compound & space group & system & measured & method & remark & ω$_{max}$(Γ) [cm⁻¹] \\
\hline
HfO2 & P42/nmc & +5.4% shear strain between [001] and [110] & unstrained HfO2 (monoclinic, P21/c): highest zone-centre phonon = 774 cm⁻¹ (highest Raman-active mode, Raman spectroscopy) & DFT-LDA & without LO-TO splitting & 679 \\
SnGe$_{3}$Si$_{6}$ & Imm2 & - & - & DFT-LDA & without LO-TO splitting & 483 \\
Sr$_{4}$PbTe$_{5}$ & I4/mmm & - & - & GGA-PBEsol & without LO-TO splitting & 135 \\
Ag$_{2}$Ga$_{2}$STe$_{3}$ & C2 & - & - & PET-MAD-S 1.6 (machine-learned potential) & without LO-TO splitting & 305 \\